First-principles data

Task: estimate the LDA result for C4H5NO4Te [P-1] (remark: doubtful).
Answer: average electron effective mass 1.90 m0

Q: What does HSE06 give for Al5GaN5As [P1]?
A: The average electron effective mass is 0.27 m0.

Q: What does HSE06 give for Mg2TeSO8 [P-4m2]?
A: The average electron effective mass is 0.91 m0.

Task: estimate the r²SCAN result for Cs4RbCuSb2 [R-3m] (+2% uniaxial strain along [1-100], other dimensions held).
Answer: average electron effective mass 0.22 m0

Q: What does HSE06+D3(BJ) give for Mg4Te2I3Br [Cm] (remark: doubtful)?
A: The average electron effective mass is 0.33 m0.

Q: What does HSE06 give for RbMg4As3 [P4/mmm]?
A: The average electron effective mass is 0.36 m0.

Task: estimate the GGA-PBEsol result for ordered CsI1.5Br0.5 [C2/m] (remark: doubtful).
Answer: average electron effective mass 0.88 m0

Q: What does LDA give for BaGa2GeO6 [R-3]?
A: The average electron effective mass is 0.36 m0.

Task: estimate the r²SCAN result for LaNbS4 [I4_1/a] (remark: doubtful).
Answer: average electron effective mass 1.82 m0

Q: What does AM05 give for kesterite-type CZGeS?
A: The average electron effective mass is 0.14 m0.

Task: estimate the GLLB-SC result for a sheet of SnS2 (-1.2% biaxial strain in its plane).
Answer: average electron effective mass 0.39 m0

Task: estimate the MS-PBEl result for Sr2AgAuO4 [C2/m].
Answer: average electron effective mass 1.24 m0

Q: What does HSE12 give for La2Si2O7 (lanthanum pyrosilicate) [C2/m]?
A: The average electron effective mass is 0.58 m0.

In experiments on As2Se3 (phase not stated) at ambient pressure, the electron mass is 0.36 m_e.
Q: What does LDA give for As2Se3 [C2/m] (at 3 GPa) (remark: doubtful)?
A: The average electron effective mass is 0.11 m0.

Task: estimate the PBEsol+D3 result for BiNS2F6 [Cmmm] (applied [100]–[010] shear of +1.5%) (remark: doubtful).
Answer: average electron effective mass 1.32 m0

Q: What does HSE06+D3(BJ) give for C9H5F3MoO3 [P1] (remark: doubtful)?
A: The average electron effective mass is 8.84 m0.

Q: What does LDA give for a sheet of Ge3TeSeS4 (on the lattice of Sn3TeSeS4) (remark: doubtful: the gap is so narrow that the bands may be inverted)?
A: The average electron effective mass is 0.32 m0.

Task: estimate the HSE06+D3(BJ) result for C8H10N2 [P21/c].
Answer: average electron effective mass 1.47 m0

Q: What does GFN1-xTB (tight binding) give for W2MoSe6 [P-6m2] (-0.75% biaxial strain in the (0001) plane) (remark: doubtful: it relaxed to a cell whose proportions differ from the given one's by over 8%)?
A: The average electron effective mass is 0.85 m0.

Q: What does mTASK give for RbNbI5Cl [P1] (remark: doubtful)?
A: The average electron effective mass is 1.37 m0.

Q: What does r²SCAN give for YLuC3N6 [Cm]?
A: The average electron effective mass is 0.79 m0.

Task: estimate the r²SCAN+D4 result for C10H16N2O2 [P-1] (at 1 GPa) (remark: doubtful).
Answer: average electron effective mass 2.24 m0

Task: estimate the r²SCAN result for AlGaO3 [C2/c].
Answer: average electron effective mass 0.35 m0

Q: What does GGA-PBEsol give for Pb6CdTe7 [I4/mmm]?
A: The average electron effective mass is 0.14 m0.